aktashite (Cu6Hg3As4S12), under uniaxial strain of +3% in the [0001] direction, other dimensions fixed
functional: MACE-MPA-0+D3(BJ) (machine-learned potential)
energy relative to the unstrained cell: 5.208 meV/atom
uniaxial stress, positive in tension: 2.724 GPa

In2GaAlN4 [P3m1, #156], +1% (0001) biaxial strain
functional: PET-MAD-S 1.6 (machine-learned potential)
energy relative to the unstrained cell: 2.615 meV/atom
mean in-plane stress, positive in tension: 3.127 GPa

Pb2SnTiO6 [I4/m, #87], -2% (100) biaxial strain
functional: PBE
energy relative to the unstrained cell: 10.04 meV/atom
mean in-plane stress, positive in tension: -6.058 GPa

SnSi7 [P-43m, #215], +1% biaxial (001) strain at constant perpendicular cell length
functional: AM05
energy relative to the unstrained cell: 2.468 meV/atom
mean in-plane stress, positive in tension: 1.849 GPa

zinc-blende ZnS, under +3.6% shear between [001] and [110]
functional: PBEsol
energy relative to the unstrained cell: 3.761 meV/atom
shear stress: 1.749 GPa

lithium orthotellurate [R-3, #148], +2.4% (0001) biaxial strain
functional: PET-OMAD-S (machine-learned potential)
energy relative to the unstrained cell: 4.499 meV/atom
mean in-plane stress, positive in tension: 2.877 GPa

SnSi3Ge4 [P3m1], +4.5% shear strain between [0001] and [1-100]
functional: PET-OMAD-S (machine-learned potential)
energy relative to the unstrained cell: 4.693 meV/atom
shear stress: 1.440 GPa

CoNi3GeSi3 [Pm, #6], under +2.25% shear between [100] and [010]
functional: MACE-MPA-0 (machine-learned potential)
energy relative to the unstrained cell: 2.383 meV/atom
shear stress: 2.750 GPa